Computed values

[RPBE] interfacial W replacing Ni in the CSL-matched NiAl(110)/AlN(000-1) interface with N-terminated wurtzite AlN, 0.93 nm² of interface per solute atom, surface cell ratio 8:11, relative rotation 12.4°, residual AlN strain 3.7% / -2.7% (remark: not checked against measurements; an idealized interface, with no sites tried inside the AlN): E_seg at the most stable segregation site, relative to a substitutional site in bulk NiAl (negative if bound) = -0.95 eV
[r2SCAN meta-GGA] Ti_Ni substitution at the CSL Σ7 (321)[-111] symmetric tilt boundary in NiAl (CsCl structure), solute on the Ni site 3.5 Å away from the interface plane, boundary area of 0.92 nm² per solute atom (remark: not checked against measurements): segregation energy E_seg (zero: solute substituting in bulk NiAl, negative: bound) = -0.27 eV